Compound  Symmetry  System  Method  Remark  Result  observed
A15 V3As  Pm-3n  -  PET-OMat-S (machine-learned potential)  without LO-TO splitting  highest phonon wavenumber at q = 0 (without LO–TO splitting) 269 cm-1  -
YCl3  -  two-dimensional crystal  DFT (PBE)  doubtful  electron band mass 2.95 m_0  -
AuCuIn4  I422  -  r2SCAN meta-GGA  doubtful: it includes the strain energy of another functional's geometry  formation energy per atom -0.09 eV per atom  -
gamma-AgI  -  -  DFT (PBEsol)  doubtful  average high-frequency dielectric constant 5.550  electronic permittivity = 4.9 (zincblende)
TaNbVN3  P3m1  under biaxial strain of +1.2% in the (0001) plane  PW91  doubtful  density of electronic states g(E) within roughly 0.2 eV on either side of the Fermi level 0.132 states/eV per atom  -
Ge3SnZr2O9  Cmmm  at 12 GPa  DFT (PBEsol)  -  volume per atom 12.5 Å³ per atom  -
ordered Ge0.75Si1.25C  Pm  under biaxial strain of -2.4% in the (100) plane  r2SCAN meta-GGA  -  a-axis length 4.975 Å; b-axis length 2.928 Å; unit-cell parameter c 10.91 Å; density ρ 4.249 g/cc; average distance from each atom to its closest neighbor 1.914 Å; shortest center-to-vertex distance in the Si coordination polyhedron 1.824 Å  -
ordered Sr0.5Ca0.5TiO3  P4mm  -  DFT (PBEsol)  -  formation energy per atom -3.25 eV per atom  -